Computed values

Task: estimate the r2SCAN result for MgAl2O4 in P21/m.
Answer: theoretical band gap 4.67 eV